Calculated properties

gaseous RuF(CO)2, name: dicarbonylfluororuthenium by ωB97X-D3(BJ) => vibrational zero-point energy 0.513 eV, lowest harmonic frequency 64 1/cm, highest ν_harm 2165 1/cm